Pd in place of one Mo atom 0.1 Å below the Mo/Si-terminated tetragonal MoSi2(110) surface by rev-vdW-DF2 (remark: this method missed its lab check on pure metals) -> substitution energy (Pd taken from solid Pd, Mo returned to solid Mo) -0.95 eV, segregation energy (from the like site 4.6 Å deep, negative if this site is favored) -2.94 eV
Ni-site B in amorphous Ni50Zr50, mean value over the sites sampled by PBEsol on r2SCAN geometries (remark: not checked against measurements; a learned potential made the glass; only 2 sites gave a value) -> substitution energy (against bulk B and bulk Ni) 0.12 eV
Ga on W's site in amorphous WSi2, mean over sites by PBEsol on r2SCAN geometries (remark: not checked against measurements; a learned potential made the glass) -> substitution energy (against bulk Ga and bulk W) 1.46 eV
one molybdenum atom incorporated on the ruthenium sublattice of RuAl at 4.2 Å below the Al/Ru-terminated (110) face by RPBE on rescaled rev-vdW-DF2 geometries (remark: the same calculation in rev-vdW-DF2 missed its lab check on pure metals) -> substitution energy (Mo taken from solid Mo, Ru returned to solid Ru) 1.05 eV
Ti-site Mg in amorphous TiB2, mean value over the sites sampled by DFT-r2SCAN (remark: not checked against measurements; a learned potential made the glass) -> substitution energy (against bulk Mg and bulk Ti) 2.12 eV
Nb-site Sn in amorphous Ni60Nb40, mean value over the sites sampled by RPBE on r2SCAN geometries (remark: not checked against measurements; a learned potential made the glass; only 2 sites gave a value) -> substitution energy (against bulk Sn and bulk Nb) -0.04 eV
one Sc atom replacing one Si atom 4.6 Å under the Si-terminated (111) face of NiSi2 by r2SCAN+rVV10 on rescaled rev-vdW-DF2 geometries (remark: the same calculation in rev-vdW-DF2 missed its lab check on pure metals) -> substitution energy (Sc taken from solid Sc, Si returned to solid Si) -0.41 eV
single Ti dopant replacing a host atom 0.3 Å under the Ru(10-11) surface by r2SCAN+rVV10 on rescaled rev-vdW-DF2 geometries (remark: the same calculation in rev-vdW-DF2 missed its lab check on pure metals) -> substitution energy (Ti taken from solid Ti, Ru returned to solid Ru) -1.38 eV, segregation energy (from the like site 4.4 Å deep, negative if this site is favored) -0.22 eV
W substituting for one Ti atom 4.5 Å beneath the Si-terminated (021) surface of C49-TiSi2, axes a < c < b by RPBE on rescaled rev-vdW-DF2 geometries (remark: the same calculation in rev-vdW-DF2 missed its lab check on pure metals; the real surface would probably be partly covered by its own adatoms) -> substitution energy (W taken from solid W, Ti returned to solid Ti) 1.46 eV
F_Ni defect at a site 3.4 Å under the (100) surface of ferromagnetically ordered Ni by RPBE on rescaled rev-vdW-DF2 geometries (remark: the same calculation in rev-vdW-DF2 missed its lab check on pure metals) -> substitution energy (F taken from gaseous HF minus ½ H2, Ni returned to ferromagnetic solid Ni) 3.21 eV, segregation energy (from the like site 5.2 Å deep, negative if this site is favored) 0.00 eV
single Pd_Al defect 2.3 Å beneath the Al-terminated (001) surface of θ-CuAl2 by BEEF-vdW on rescaled rev-vdW-DF2 geometries (remark: the same calculation in rev-vdW-DF2 missed its lab check on pure metals) -> substitution energy (Pd taken from solid Pd, Al returned to solid Al) -0.80 eV, segregation energy (from the like site 4.7 Å deep, negative if this site is favored) 0.01 eV
Ga_Si in ScSi(010) (Sc-terminated, site depth 0.4 Å), axes c < a < b by rev-vdW-DF2 (remark: this method missed its lab check on pure metals; run without spin, though it may be magnetic) -> substitution energy (Ga taken from gaseous GaH3 minus 3/2 H2, Si returned to solid Si) -1.36 eV, segregation energy (from the like site 5.4 Å deep, negative if this site is favored) -0.27 eV